Computed values

1. gas-phase oxidative addition Pt(acac)2 + CH4 → PtH(acac)2(CH3), acac: acetylacetonate: ωB97X-D3(BJ) Hirshfeld (stockholder) charge of platinum in the product 0.56 e
2. oxidative addition reaction PtCl2(CO) + Cl2 → PtCl4(CO) in the gas phase: ωB97X-D3(BJ) Hirshfeld (stockholder) charge of platinum in the product 0.54 e